Q: What does r²SCAN+rVV10 give for AgCdGaTe₃ (Cm)?
A: The formation energy per atom is -0.4 eV per atom.

Q: What does PBEsol give for Zr2Mo2SiC3 (P63/mmc)?
A: The formation energy per atom is -0.6 eV per atom.

Q: What does r²SCAN+rVV10 give for CdGa₂GeSb₄ (I4̄)?
A: The formation energy per atom is -0.1 eV per atom.

Q: What does r²SCAN+rVV10 give for Cs₂CaTe₂ (Cmc2₁)?
A: The formation energy per atom is -1.5 eV per atom.

Task: estimate the r²SCAN+U result for Hg₂Ni₃SbO₈ (P4₃2₁2).
Answer: formation energy per atom -1.1 eV per atom

Task: estimate the r2SCAN result for TiMoC2 (R-3m).
Answer: formation energy per atom -0.5 eV per atom

Task: estimate the r²SCAN+rVV10 result for MgSi₂P₂Cl₂ (R3̄m).
Answer: formation energy per atom -1.0 eV per atom

Q: What does r2SCAN give for In₆Se₇ (R3̄m)?
A: The formation energy per atom is -0.6 eV per atom.